First-principles data

Within B2GP-PLYP-D3(BJ)//ωB97X-D3(BJ), the gas-phase dissociation SMe → CH3 + S (parent molecule: methanethiyl radical) (remark: not checked against measurements) is found to have a BDE at 0 K of 3.00 eV. Pt(CO)4 → Pt(CO)3 + CO (gas phase) was studied in r²SCAN-D4//ωB97X-D3(BJ) (remark: not checked against measurements), where its BDE at 0 K equals 0.82 eV. Within PBE0-D3(BJ)//ωB97X-D3(BJ), the gas-phase dissociation AsH2Me → AsHMe + H (remark: not checked against measurements) is found to have a BDE at 0 K of 2.99 eV. the gas-phase dissociation GaMe2(OH2) → GaMe(OH2) + CH3 was studied in B2GP-PLYP-D3(BJ)//ωB97X-D3(BJ) (remark: not checked against measurements), where its BDE at 0 K equals 1.47 eV. the gas-phase dissociation Te(NMe2) → Te + NMe2 was studied in r²SCAN-D4//ωB97X-D3(BJ) (remark: not checked against measurements), where its BDE at 0 K equals 1.79 eV. Within PBE0-D3(BJ)//ωB97X-D3(BJ), C2F5Cl → CF3CFCl + F (gas phase) (parent molecule: chloropentafluoroethane) (remark: not checked against measurements) is found to have a BDE at 0 K of 4.78 eV. SnH3I → SnH2I + H (gas phase) was studied in ωB97M-V//ωB97X-D3(BJ) (remark: not checked against measurements), where its BDE at 0 K equals 3.09 eV. the gas-phase dissociation TiF2(NMe2) → TiF(NMe2) + F was studied in r²SCAN-D4//ωB97X-D3(BJ) (remark: not checked against measurements), where its BDE at 0 K equals 6.62 eV. the gas-phase dissociation OsO3 → OsO2 + O was studied in PBE0-D3(BJ)//ωB97X-D3(BJ) (remark: not checked against measurements), where its BDE at 0 K equals 6.00 eV. SnCl3(NCO) → SnCl2(NCO) + Cl (gas phase) was studied in ωB97M-V//ωB97X-D3(BJ) (remark: not checked against measurements), where its BDE at 0 K equals 3.60 eV. Within r²SCAN-D4//ωB97X-D3(BJ), the gas-phase dissociation AsMe2(NHMe) → AsMe(NHMe) + CH3 (remark: not checked against measurements) is found to have a BDE at 0 K of 2.34 eV. Within CCSD(T)//ωB97X-D3(BJ), N2H → N2 + H (gas phase) (parent molecule: diazenyl radical) (remark: not checked against measurements; the neutral has a lower form) is found to have a BDE at 0 K of -0.40 eV. Within PBE0-D3(BJ)//ωB97X-D3(BJ), the gas-phase dissociation Ti(vinyl)(OMe)3 → Ti(vinyl)(OMe)2 + OCH3 (remark: not checked against measurements) is found to have a BDE at 0 K of 4.11 eV. the gas-phase dissociation SiCl(NHMe) → SiCl + NHMe was studied in B2GP-PLYP-D3(BJ)//ωB97X-D3(BJ) (remark: not checked against measurements), where its BDE at 0 K equals 4.27 eV. IrF5 → IrF4 + F (gas phase) was studied in B2GP-PLYP-D3(BJ)//ωB97X-D3(BJ) (remark: not checked against measurements; includes a large, rough spin-orbit shift), where its BDE at 0 K equals 1.92 eV. Within CCSD(T)//ωB97X-D3(BJ), the gas-phase dissociation SH(OEt) → SH + OEt (remark: not checked against measurements; a structure keeps a stray imaginary mode) is found to have a BDE at 0 K of 2.55 eV. Within ωB97M-V//ωB97X-D3(BJ), the gas-phase dissociation Ru(EtCp)Me(CO)2 → Ru(EtCp)(CO)2 + CH3 (remark: not checked against measurements) is found to have a BDE at 0 K of 2.34 eV. Within CCSD(T)//ωB97X-D3(BJ), the gas-phase dissociation ZnCl2(C2H4) → ZnCl(C2H4) + Cl (remark: not checked against measurements) is found to have a BDE at 0 K of 4.30 eV. Within r²SCAN-D4//ωB97X-D3(BJ), NFCl2 → NFCl + Cl (gas phase) (remark: not checked against measurements) is found to have a BDE at 0 K of 1.40 eV. Within CCSD(T)//ωB97X-D3(BJ), the gas-phase dissociation GaH(NMe3) → Ga(NMe3) + H (remark: not checked against measurements) is found to have a BDE at 0 K of 2.92 eV. Within PBE0-D3(BJ)//ωB97X-D3(BJ), the gas-phase dissociation BHMe → BMe + H (remark: not checked against measurements) is found to have a BDE at 0 K of 3.32 eV. the gas-phase dissociation Ru(CO)2(PH3) → Ru(CO)2 + PH3 was studied in PBE0-D3(BJ)//ωB97X-D3(BJ) (remark: not checked against measurements), where its BDE at 0 K equals 1.46 eV. Within B2GP-PLYP-D3(BJ)//ωB97X-D3(BJ), the gas-phase dissociation BCl2(NHMe) → BCl2 + NHMe (remark: not checked against measurements) is found to have a BDE at 0 K of 5.57 eV. the gas-phase dissociation α-terpinene → C9H13 (SMILES C[CH]C1=CC=C(C)CC1) + CH3 (parent molecule: 1-isopropyl-4-methyl-1,3-cyclohexadiene) was studied in CCSD(T)//ωB97X-D3(BJ) (remark: not checked against measurements), where its BDE at 0 K equals 2.90 eV. Within ωB97M-V//ωB97X-D3(BJ), the gas-phase dissociation Mg(NHMe)2 → Mg(NHMe) + NHMe (remark: not checked against measurements) is found to have a BDE at 0 K of 3.23 eV. Within CCSD(T)//ωB97X-D3(BJ), SnCl(NH2)3 → Sn(NH2)3 + Cl (gas phase) (remark: not checked against measurements) is found to have a BDE at 0 K of 3.95 eV. Within B2GP-PLYP-D3(BJ)//ωB97X-D3(BJ), Rh(NH3)(g) dissociating to Rh(g) and NH3(g) (remark: not checked against measurements; a ground state's spin is unsure; an atom's spin-orbit lowering may be too small) is found to have a BDE at 0 K of 0.88 eV. Within CCSD(T)//ωB97X-D3(BJ), SnH2(OH)2 → SnH2(OH) + OH (gas phase) (remark: not checked against measurements) is found to have a BDE at 0 K of 4.03 eV. the gas-phase dissociation SiFCl2Br → SiFClBr + Cl was studied in PBE0-D3(BJ)//ωB97X-D3(BJ) (remark: not checked against measurements), where its BDE at 0 K equals 4.62 eV. the gas-phase dissociation AlMe3(PMe3) → AlMe2(PMe3) + CH3 was studied in r²SCAN-D4//ωB97X-D3(BJ) (remark: not checked against measurements), where its BDE at 0 K equals 3.24 eV. the gas-phase dissociation Ru(allyl)I(CO)3 → RuI(CO)3 + allyl was studied in B2GP-PLYP-D3(BJ)//ωB97X-D3(BJ) (remark: not checked against measurements), where its BDE at 0 K equals 2.87 eV. the gas-phase dissociation GeHF2 → GeF2 + H was studied in B2GP-PLYP-D3(BJ)//ωB97X-D3(BJ) (remark: not checked against measurements), where its BDE at 0 K equals 0.97 eV.